DFT results

Within r2SCAN+D3(BJ), a sheet of Bi2OS2 (P4/nmm) (2 layers) is found to have an E_vac − E_CBM of 4.2 eV.
Within MACE-MPA-0 (machine-learned potential), Cl substituting for O in Cd2ZrO4 (I41/amd) (1 in 16) is found to have a ΔE_sub of 1.4 eV.
Within PET-MAD-S 1.6 (machine-learned potential), YPdGe (#216) is found to have a ΔE_f of -0.9 eV/atom.
The (110) surface of VPtSi (F-43m) (4.1 Å film) was studied in RPBE (remark: doubtful: it includes the strain energy of another functional's geometry), where its surface energy per unit area equals 1.7 J/m^2.